Simulation summary

[r²SCAN molecular dynamics] amorphous HfO₂ with 2 F substituted for each O at 5.0 per nm², from the bare surface, recoil ejection of HfF5 from the surface, outward-normal kick to the whole HfF₅ group incl. shared ligands, 1 Hf-F and 4 F-Hf bonds to the surface, Hf 1.87 Å below the highest atom, 1.19 nm² cell, 0 K, single trajectory at 13.05 eV recoil (remark: a learned potential made the glass): rise of the HfF5 (at 17.03 fs) = 0.50 Å, rise of the HfF5 (at 38.03 fs) = 1.05 Å, rise of the HfF5 (at 59.03 fs) = 1.53 Å, rise of the HfF5 (at 82.43 fs) = 2.04 Å, rise of the HfF5 (at 106.57 fs) = 2.53 Å, rise of the HfF5 (at 130.6 fs) = 3.00 Å